{"compound": "Mg₃Zn₃S₄Se₂", "space_group": "Cm", "system": "aluminum-for-zinc substitution (Al_Zn) (site 1 of 3), Al doping level: 16.7%", "method": "DFT-r2SCAN", "unit-cell edge length a [Å]": 14.54, "b-axis lattice constant [Å]": 4.082, "lattice parameter c [Å]": 9.370, "average distance from the impurity site to the 4 nearest atoms [Å]": 2.347, "relative change in volume per atom [%]": 0.911}
{"compound": "hcp Ag", "space_group": "P6₃/mmc", "system": "substitutional manganese dopant (Mn_Ag), 1/36 substitution", "method": "DFT-PBEsol", "unit-cell edge length a [Å]": 2.861, "lattice parameter c [Å]": 4.703, "average distance from the impurity site to the 12 nearest atoms [Å]": 2.848, "relative change in volume per atom [%]": -0.308}
{"compound": "changchengite (IrBiS)", "method": "DFT-HSE06", "unit-cell edge length a [Å]": 6.146, "mass density [g/cm3]": 12.40, "avg. NN distance rNN [Å]": 2.503, "average distance between Bi and its 4 nearest neighbours [Å]": 2.656, "observed": "a = 6.143 Å (pyrite type, 298 K, ordered), density = 12.41 g/cm³ (pyrite type, 298 K, ordered, X-ray density)"}
{"compound": "IrCuAl₂", "space_group": "Cmme", "system": "zinc-for-aluminum substitution (Zn_Al) (14-fold site), 1/24 substitution", "method": "DFT-r2SCAN", "unit-cell edge length a [Å]": 5.078, "b-axis lattice constant [Å]": 8.061, "lattice parameter c [Å]": 5.192, "average distance from the impurity site to the 14 nearest atoms [Å]": 2.761, "relative change in volume per atom [%]": -0.031}
{"compound": "sodalite-type Ca₄Al₆O₁₃", "system": "niobium-for-calcium substitution (Nb_Ca), 1/8 substitution", "method": "DFT-r2SCAN", "unit-cell edge length a [Å]": 8.762, "average distance from the impurity site to the 4 nearest atoms [Å]": 2.207, "relative change in volume per atom [%]": -1.123}
{"compound": "LaNiO3", "space_group": "R-3c", "system": "Be substituting for Ni, 12.5% Be", "method": "DFT-r2SCAN", "unit-cell edge length a [Å]": 5.448, "lattice parameter c [Å]": 13.07, "average distance from the impurity site to the 6 nearest atoms [Å]": 2.040, "relative change in volume per atom [%]": 0.929}
{"compound": "NiCo₂S₄", "space_group": "I4₁/amd", "system": "palladium-for-nickel substitution (Pd_Ni), 1/4 substitution", "method": "DFT-r2SCAN", "unit-cell edge length a [Å]": 6.612, "lattice parameter c [Å]": 9.367, "average distance from the impurity site to the 4 nearest atoms [Å]": 2.289, "relative change in volume per atom [%]": 1.988}
{"compound": "Ba₆O₅F", "space_group": "C2/m", "system": "chlorine-for-oxygen substitution (Cl_O) (site 3 of 3), 1/15 substitution", "method": "DFT-r2SCAN", "unit-cell edge length a [Å]": 6.833, "b-axis lattice constant [Å]": 11.82, "lattice parameter c [Å]": 6.847, "average distance from the impurity site to the 6 nearest atoms [Å]": 2.998, "relative change in volume per atom [%]": 2.388}